First-principles data

formula & space group & theory & result & experiment \\
\hline
arsenic (As) & No. 160 & r²SCAN+rVV10 & density 5.49 g/cm³; energy above competing phases 100 meV/atom; cohesive energy 2.96 eV/atom; states at Fermi level 0.39 per eV per atom & As (R-3m): cohesive energy 302.5 kJ/mol (atomisation enthalpy); As (α, R-3m): density 5778 kg/m³, or 5.778 g/cm³ (299 K) \\
PaHf2O6 & P42/mnm & DFT-PBE & density 9.01 g/cm³; energy above competing phases 115 meV/atom; cohesive energy 7.66 eV/atom; states at Fermi level 0.17 per eV per atom & - \\
K3FeTe2O9 & P63/mmc & hybrid DFT (HSE06) & density 4.81 g/cm³ & - \\
CaBeVN$_3$ & No. 4 & DFT (r2SCAN) & density 3.49 g/cm³; energy above competing phases 20 meV/atom; cohesive energy 5.41 eV/atom & - \\
RhBeAl & No. 62 & DFT (r2SCAN) & density 6.26 g/cm³; energy above competing phases 248 meV/atom; cohesive energy 4.90 eV/atom; states at Fermi level 0.26 per eV per atom & - \\
Ga$_2$(HPO$_3$)$_3$·H$_2$O & No. 1 & DFT-PBE & density 2.05 g/cm³; energy above competing phases 52 meV/atom; cohesive energy 4.45 eV/atom & - \\
TaIrB & No. 62 & DFT-PBE & density 16.79 g/cm³; energy above competing phases 123 meV/atom; cohesive energy 7.84 eV/atom; states at Fermi level 0.52 per eV per atom & - \\
ordered LuCuSe$_{1.5}$S$_{0.5}$ & No. 4 & r²SCAN+D4 & density 7.97 g/cm³; energy above competing phases 50 meV/atom & - \\
rhodium triantimonide (RhSb$_3$) & No. 204 & r²SCAN+rVV10 & density 7.79 g/cm³; cohesive energy 3.99 eV/atom; states at Fermi level 0.00 per eV per atom & density 7.96 g/cm³ (CoAs3 type, bracketed value, consistent with X-ray cell) \\
Rb2BaSnTe4 & I-42m & r²SCAN+rVV10 & density 4.98 g/cm³; energy above competing phases 12 meV/atom; cohesive energy 3.32 eV/atom & - \\
LuBiCl6 & P-6 & r²SCAN+rVV10 & density 5.14 g/cm³; cohesive energy 3.76 eV/atom & - \\
Ta$_3$Ni$_4$Si$_4$ & No. 71 & DFT-PBE & density 10.10 g/cm³; energy above competing phases 73 meV/atom; cohesive energy 6.19 eV/atom; states at Fermi level 0.81 per eV per atom & - \\
LaAgSb$_2$ & No. 129 & DFT (r2SCAN) & density 7.57 g/cm³; energy above competing phases -60 meV/atom; cohesive energy 3.82 eV/atom; states at Fermi level 0.17 per eV per atom & - \\
Na$_3$Co$_3$Ge$_2$O$_{10}$ & No. 12 & DFT (r2SCAN) & density 4.83 g/cm³; energy above competing phases -1 meV/atom; cohesive energy 4.68 eV/atom & - \\
Tl$_3$MnFeS$_4$ & No. 1 & DFT (r2SCAN) & density 5.86 g/cm³; cohesive energy 3.52 eV/atom & - \\
TlTaS3 & Pnma & DFT (r2SCAN) & density 6.73 g/cm³; energy above competing phases -32 meV/atom; cohesive energy 4.74 eV/atom & - \\